r2SCAN+U+rVV10 gives MnPa6Br15 in Im-3m a computed band gap with spin-orbit coupling of 0.00 eV.

HSE06 predicts that Ba2SnGeTe5 in Cmc21 has a computed band gap with spin-orbit coupling of 0.00 eV.

HSE06 predicts that Ba3Au3P2 in Cmcm has a computed band gap with spin-orbit coupling of 0.00 eV.

r2SCAN+rVV10 predicts that Sn3Bi2As6 in R3m has a computed band gap with spin-orbit coupling of 0.00 eV.

r²SCAN gives La5Ni2Au in I4/mcm a computed band gap with spin-orbit coupling of 0.00 eV.

r²SCAN gives TiW2Mn in F-43m a computed band gap with spin-orbit coupling of 0.00 eV.

HSE06 gives Sr2Pd4Sb3P in P-4m2 a computed band gap with spin-orbit coupling of 0.00 eV.

r²SCAN gives Nb4MoSb4 in I4/m a computed band gap with spin-orbit coupling of 0.00 eV.